crystal  system  theory  adhesion energy between the two layers [J/m^2]
tin disulfide (SnS2)  nanosheet, two monolayers stacked with a 180° twist, sulfur above tin  DFT-LDA  0.219